Computed values

Within DFT (r2SCAN), Nb2Ni3Al [P63/mmc] is found to have a volumetric mass density of 8.06 g cm⁻³, an energy above the convex hull of competing phases of 7 meV atom⁻¹, a cohesive energy Ec of 5.44 eV per atom and a Fermi-level density of states of 0.94 per eV per atom. CrSr3O5 [Pmmn, orthorhombic] was studied in r2SCAN+U (remark: the magnetic order is undecided), where its largest local moment equals 1.66 Bohr magnetons, its μ0M equals 0.00 T, its magnitude of the spin polarization at the Fermi level equals 0.0 % and its magnetic energy difference ΔE = E_other − EFM (lowest-energy other order) equals -3 meV per magnetic atom. RhAsSe3 [R-3, rhombohedral] was studied in rev-vdW-DF2, where its magnetic moment per atom equals 0.00 μB/atom. FeYSbO6 [P312, trigonal] was studied in r2SCAN+U, where its modulus of rigidity equals 69 GPa and its E equals 179 GPa. K2P2S6 [Immm, orthorhombic] was studied in r2SCAN+rVV10, where its volumetric mass density equals 2.19 g cm⁻³ and its cohesive energy Ec equals 3.54 eV per atom. Zn9Ni8La2 [R-3m, rhombohedral] was studied in DFT (r2SCAN), where its volumetric mass density equals 8.12 g cm⁻³, its cohesive energy Ec equals 3.30 eV per atom and its Fermi-level density of states equals 0.60 per eV per atom. Within r2SCAN+rVV10, ZrBr [P-6m2, hexagonal] is found to have a volumetric mass density of 5.80 g cm⁻³, a cohesive energy Ec of 4.81 eV per atom and a Fermi-level density of states of 0.253 per eV per atom. Sn2Mn2Li3 [P4mm, tetragonal] was studied in DFT (r2SCAN), where its volumetric mass density equals 4.44 g cm⁻³, its cohesive energy Ec equals 2.77 eV per atom and its Fermi-level density of states equals 0.19 per eV per atom.